MgScPt (space group Pnma), neutral antisite Sc on the Mg sublattice, 24-atom host supercell; r2SCAN-L; density of states within about 0.4 eV of the Fermi level: 0.732 states/eV per atom
Ti$_4$AgIn$_3$ (space group Fmmm), Cd atom occupying an In lattice site (next to 4 Ag and 8 Ti), 1 of 12 replaced; HSE06; density of states within about 0.4 eV of the Fermi level: 0.706 states/eV per atom
Ti$_3$Sn (space group Pm-3m), Sc atom occupying a Ti lattice site, 4.17% Sc doping; r2SCAN+D3(BJ)-ATM; density of states within about 0.4 eV of the Fermi level: 1.313 states/eV per atom
Zr$_2$TaSe$_6$ (space group R-3); HSE06+D3(BJ); density of states within about 0.4 eV of the Fermi level: 0.327 states/eV per atom
GeSi$_3$C$_3$Sn (space group P3m1); SCAN+rVV10; density of states within about 0.4 eV of the Fermi level: 0.117 states/eV per atom
SrNbO3 (space group I4/mcm), neutral O vacancy (4-fold site), 40-atom cell; HSE06; density of states within about 0.4 eV of the Fermi level: 0.228 states/eV per atom
Ta$_7$NbC$_8$ (space group P2/m); HSE12s; density of states within about 0.4 eV of the Fermi level: 0.265 states/eV per atom
LaPdNi$_4$ (space group Cmmm); PBEsol; density of states within about 0.4 eV of the Fermi level: 1.228 states/eV per atom; spin polarisation near the Fermi level: -19.02 %; largest spin moment on one atom: 0.241 μB
Cu3AsS4 (space group P-43m), Te substituting for Cu, 1 in 12; LDA; density of states within about 0.4 eV of the Fermi level: 0.421 states/eV per atom
Mg6ZnIn2 (space group P-62m), Cd substituting for Mg (12-fold site), 1 in 18; r2SCAN+SOC; density of states within about 0.4 eV of the Fermi level: 0.364 states/eV per atom
SrAu$_4$ZnIn (space group I-4m2), neutral antisite Au on the In sublattice, 28-atom host supercell; r2SCAN; density of states within about 0.4 eV of the Fermi level: 0.311 states/eV per atom
YbCuBi (space group Cmc21), Zn substituting for Cu, 1 in 8; r2SCAN+SOC (remark: doubtful); density of states within about 0.4 eV of the Fermi level: 2.888 states/eV per atom
CoNi$_2$Cu$_2$Al$_5$ (space group P4mm), Pb atom occupying an Al lattice site (next to 6 Al, 4 Co and 4 Cu), 1 of 20 replaced; r2SCAN; density of states within about 0.4 eV of the Fermi level: 0.302 states/eV per atom; spin polarisation near the Fermi level: -3.04 %; largest spin moment on one atom: 0.879 μB
rock-salt scandium mononitride, neutral Sc vacancy, 32-atom host supercell; PBEsol (remark: doubtful: a missing or small moment may come from starting with too little spin, or none); density of states within about 0.4 eV of the Fermi level: 0.261 states/eV per atom
SrPt$_3$P (space group C2/m), neutral Sr vacancy, 30-atom host supercell; PBEsol; density of states within about 0.4 eV of the Fermi level: 0.400 states/eV per atom
Ba$_3$ScPb$_2$O$_9$ (space group P-3m1), neutral Pb vacancy, 30-atom host supercell; SG4 (remark: doubtful: the cell, or its vacuum, may be too small for this result); density of states within about 0.4 eV of the Fermi level: 0.563 states/eV per atom